r²SCAN+rVV10 run on Mg2CeLa [Fm-3m], -1% biaxial strain in the (001) plane finished: net magnetic moment μ = 0.28 Bohr magnetons per atom